Calculated properties

Crystal; Symmetry; System; Functional; Result
Co4Pt3Ni; Immm, No. 71; -; HISS; calculated band gap 0.00 eV
Sc2Zr3N4; P-3m1, No. 164; (10-10) surface plane, 11.1 Å film; r2SCAN+D3(BJ)-ATM; workfunction 3.49 eV